Calculated properties

orthorhombic ordered Si0.5Ge0.5S2 (space group P2221)
functional: CAM-B3LYP
remark: doubtful: it includes the strain energy of another functional's geometry
relative energy E_rel (reference: I-4 ordering): 2.786 meV per atom